Calculated properties

Compound; Symmetry; Functional; Magnetic moment per atom [μ_B/atom]
Zr₂TiBeN; Cmcm; r2SCAN+rVV10; 0.00
Ba(ClO₃)₂·H₂O; C2/c; r2SCAN; 0.00
α-SrUO₄; -; BEEF-vdW; 0.00
ThCuSi; P6₃/mmc; r2SCAN+rVV10; 0.16
low-temperature LaIr₂Si₂; -; r2SCAN+rVV10; 0.00
KNaTa₂S₄; P3̄m1; r2SCAN; 0.00
CsCu₂S₂; Imm2; r2SCAN+rVV10; 0.00
ThIrAu; I4/mmm; PBE; 0.00